We ran DFT (r2SCAN) on TaSiC$_{2}$ [R3m] and found that its cell volume per atom is 12 Å^3/atom.

When YMn6Sn2Ge4 [P-6m2] is calculated with DFT-PBE, the cell volume per atom is 16 Å^3/atom.

We ran r²SCAN+rVV10 on In4AsPN2 [P-42m] and found that its cell volume per atom is 21 Å^3/atom.

We ran MACE-MPA-0 (machine-learned potential) on Sn$_{4}$Si$_{4}$C$_{5}$Ge$_{3}$ [Pm] and found that its cell volume per atom is 17 Å^3/atom.

We ran r²SCAN+rVV10 on L10 PdAu and found that its cell volume per atom is 16 Å^3/atom.

When BaSrTiSnO$_{6}$ [Pmmm] is calculated with MACE-MPA-0 (machine-learned potential), the cell volume per atom is 13 Å^3/atom.

When GaAl$_{2}$N$_{3}$ [Cm] is calculated with PET-MAD-S 1.6 (machine-learned potential), the cell volume per atom is 11 Å^3/atom.

We ran MACE-MPA-0 (machine-learned potential) on Au$_{5}$Ag [C2/m] and found that its cell volume per atom is 18 Å^3/atom.